DFT results

Ag₃GeS₄ in Pmn2₁ by r²SCAN -> V/N 22.3 A^3/atom
Mo₂PrTlO₈ in P4/nnc by r²SCAN -> V/N 16.0 A^3/atom
Al₄Zn₉Ba in I4/mcm by r²SCAN -> V/N 17.0 A^3/atom
Sc2Ir2Ga3Al in Cm by r²SCAN -> V/N 16.8 A^3/atom